DFT results

Formula; Symmetry; Functional; Remark; Enthalpy of mixing ΔH_mix from the P2/m end members YAgS₂ and YNaS₂ [meV/atom]
Y₂NaAgS₄; #6; DFT (PBEsol); doubtful: the cell and its end members may not have kept one structure; 10.95